First-principles data

Crystal & Space group & Method & Remark & Result \\
\hline
Nb₃B₄ & Immm & r²SCAN & - & bulk modulus 284 GPa \\
WMoO₆ & Amm2 & r²SCAN & - & electron effective mass along the a axis 0.28 m₀; electron effective mass along c 1.0 m₀; electron effective mass me* along the b direction 1.0 m₀ \\
CsNa₂Au₃Sb₂ & R-3m & r²SCAN+rVV10 & - & number of electrons in occupied 5p states per Cs atom 6.0; barycentre of the filled part of the Cs 5p band referenced to the valence band edge Ev -9.21 eV; number of electrons in occupied 5d states per Au atom 9.8; barycentre of the filled part of the Au 5d band referenced to the valence band edge Ev -4.29 eV; number of electrons in occupied 5s states per Sb atom 1.7; barycentre of the filled part of the Sb 5s band referenced to the valence band edge Ev -9.12 eV \\
Pd8CuGa2 & Immm & r²SCAN & - & E_form -0.36 eV per atom \\
Fe₁₅Si & Pm-3m & r²SCAN & - & average net Bader charge per Fe atom 0.03 e; average net Bader charge per Si atom -0.38 e \\
Rh2MnIn & Fm-3m & r²SCAN & metallic, and in good metals electrons carry most of the heat & Pugh's ductility index (B/G) 2.20; longitudinal sound velocity vL 5.24 km/s; sound velocity vT (shear mode) 2.79 km/s; average sound speed v_avg 3.11 km/s; Debye temperature 373 K; minimum lattice thermal conductivity κ_min 0.98 W m-1 K-1 \\
Ni₃GaGe₃ & R-3 & r²SCAN & - & shortest Ni–Ge distance 2.34 angstrom; shortest Ni–Ga distance 2.42 angstrom \\
SrZn5 & Pnma & r²SCAN & - & wavelength of the reflectance dip 700 nm; reflectance at the local minimum of the reflection spectrum 57 % \\
CuPdTe₂ & C2/m & r²SCAN & - & number of electrons in occupied 5p states per Te atom 4.3; occupied Te 5p band centre relative to EF -3.37 eV \\
LaGaBr₄ & C2/m & r²SCAN+rVV10 & - & number of electrons in occupied 4p states per Br atom 5.3; barycentre of the filled part of the Br 4p band referenced to the valence band edge Ev -2.29 eV \\
Sr2Ni(SeO3)3 & P-1 & r²SCAN+U & - & number of electrons in occupied 3d states per Ni atom 8.2; barycentre of the filled part of the Ni 3d band referenced to the valence band edge Ev -2.57 eV; number of electrons in occupied 4p states per Se atom 2.1; barycentre of the filled part of the Se 4p band referenced to the valence band edge Ev -4.96 eV; number of electrons in occupied 2p states per O atom 5.0; barycentre of the filled part of the O 2p band referenced to the valence band edge Ev -2.76 eV \\
Rh₃BSb & P-1 & r²SCAN & - & average imaginary part of the interband relative permittivity (800–2500 nm) 40 \\
CeCuSbH & P3m1 & r²SCAN & - & net spin moment 0.00 Bohr magnetons per atom \\
Ni₆GeSi & P4/mmm & r²SCAN & - & reflectivity for light of wavelength 450 nm 60 %; reflectivity for light of wavelength 550 nm 68 %; reflectivity for light of wavelength 633 nm 70 %; reflectivity for light of wavelength 650 nm 70 % \\
Ca(SCN)₂·2H₂O & Pnma & r²SCAN + spin-orbit coupling & - & SOC-corrected r2SCAN band gap 4.36 eV \\
CrSi (chromium monosilicide) & P4/nmm & r²SCAN & - & reflectivity for light of wavelength 450 nm 41 %; reflectivity for light of wavelength 550 nm 46 %; reflectivity for light of wavelength 633 nm 54 %; reflectivity for light of wavelength 650 nm 55 % \\